{"compound": "LaN3O6", "space_group": "R3m, no. 160", "system": "carbon dopant on a nitrogen site (C_N), 16.7% C-doped", "method": "PBEsol", "net spin moment of the cell [μB]": 1, "largest spin moment on one atom [μB]": 0.158}
{"compound": "Hg6SSe2Te3", "space_group": "P3m1", "system": "neutral Se vacancy (site 2 of 2), 36-atom cell", "method": "r²SCAN", "remark": "doubtful", "net spin moment of the cell [μB]": 0.222, "largest spin moment on one atom [μB]": 0.044}
{"compound": "InGaSSe", "space_group": "P-6m2", "system": "Mg substituting for In, 1 in 8", "method": "PBE+D3(BJ)", "remark": "doubtful", "net spin moment of the cell [μB]": 0.203, "largest spin moment on one atom [μB]": 0.020}
{"compound": "ordered InP0.5As0.5", "space_group": "P-4m2, no. 115", "system": "neutral indium antisite on the arsenic site (In_As), 32-atom host supercell", "method": "PBE", "remark": "doubtful: the moment doesn't fit the electron count, so bands are partly filled on this k-mesh", "net spin moment of the cell [μB]": 1.035, "largest spin moment on one atom [μB]": 0.138}
{"compound": "HfZrGe2O8", "space_group": "I-4", "system": "neutral Ge vacancy (site 2 of 2), 24-atom cell", "method": "PBEsol", "net spin moment of the cell [μB]": 3.995, "largest spin moment on one atom [μB]": 0.580}
{"compound": "ordered In0.25Ga0.75Se0.75S0.25", "space_group": "P3m1, no. 156", "system": "neutral indium antisite on the sulfur site (In_S), 32-atom host supercell", "method": "PBE+D3(BJ)", "remark": "doubtful: the moment doesn't fit the electron count, so bands are partly filled on this k-mesh", "net spin moment of the cell [μB]": 0.556, "largest spin moment on one atom [μB]": 0.089}
{"compound": "ordered InGa0.5Al0.5O3", "space_group": "P-6m2, no. 187", "system": "cadmium dopant on an aluminum site (Cd_Al), 1 of 4 replaced", "method": "PBEsol", "net spin moment of the cell [μB]": 0.998, "largest spin moment on one atom [μB]": 0.138}
{"compound": "YScSi2O7", "space_group": "C2, no. 5", "system": "nitrogen dopant on an oxygen site (N_O) (site 4 of 4), 4.76% N-doped", "method": "PBE", "net spin moment of the cell [μB]": 1, "largest spin moment on one atom [μB]": 0.902}
{"compound": "AlBN2", "space_group": "P3m1, no. 156", "system": "lead dopant on an aluminum site (Pb_Al), 1 of 9 replaced", "method": "LDA", "net spin moment of the cell [μB]": 0.994, "largest spin moment on one atom [μB]": 0.145}
{"compound": "hexagonal perovskite CsMgCl3", "system": "neutral cesium monovacancy (V_Cs), 30-atom host supercell", "method": "r²SCAN", "remark": "doubtful: the moment doesn't fit the electron count, so bands are partly filled on this k-mesh", "net spin moment of the cell [μB]": 0.813, "largest spin moment on one atom [μB]": 0.046}
{"compound": "MnZn4Se5", "space_group": "Cm", "system": "Al substituting for Zn (site 1 of 4), 1 in 12", "method": "r²SCAN", "net spin moment of the cell [μB]": 14, "largest spin moment on one atom [μB]": 4.159}
{"compound": "ordered Sc0.75In0.25N", "space_group": "I4/mmm, no. 139", "system": "neutral scandium monovacancy (V_Sc) (site 1 of 2), 32-atom host supercell", "method": "PBEsol", "remark": "doubtful", "net spin moment of the cell [μB]": 0.477, "largest spin moment on one atom [μB]": 0.037}
{"compound": "ordered Hf0.25Ti0.75O2", "space_group": "Cmmm, no. 65", "system": "niobium dopant on a titanium site (Nb_Ti) (site 1 of 2), 1 of 6 replaced", "method": "WC", "remark": "doubtful: the moment doesn't fit the electron count, so bands are partly filled on this k-mesh", "net spin moment of the cell [μB]": 0.857, "largest spin moment on one atom [μB]": 0.172}
{"compound": "corundum-type Ga2O3", "system": "neutral gallium monovacancy (V_Ga), 40-atom host supercell", "method": "PBE+D3", "net spin moment of the cell [μB]": 3, "largest spin moment on one atom [μB]": 0.511}
{"compound": "ordered Ga0.5Al0.5As0.5Sb0.5", "space_group": "Pmm2, no. 25", "system": "titanium dopant on an aluminum site (Ti_Al), 25% Ti doping, -3% biaxial strain in the (001) plane ({001} in the parent tetragonal cell)", "method": "PW91", "net spin moment of the cell [μB]": 0.908, "largest spin moment on one atom [μB]": 0.671}
{"compound": "ordered Ge0.2Si0.8C", "space_group": "I-4m2, no. 119", "system": "neutral interstitial carbon (C_i), 50-atom host supercell", "method": "TASK", "net spin moment of the cell [μB]": 2, "largest spin moment on one atom [μB]": 0.265}